When a surface Ti atom (bonded to 8 Si, and to Cl of the adsorbate; level with the adsorbate-free surface's top heavy atom; one of 2 alike) beside intact adsorbed SiHCl3 on bare C54-TiSi2(001) (coverage 0.64 per nm²) is calculated with r²SCAN+rVV10 (remark: the thin slab distorts; the surface is metastable, as it has a lower form; at best metastable, as a reacted form is lower), the shortest Ti–Si bond length is 2.54 Å, the maximum Ti–Si bond length is 2.84 Å and the Ti(surface)-Cl(adsorbate) bond distance is 2.77 Å.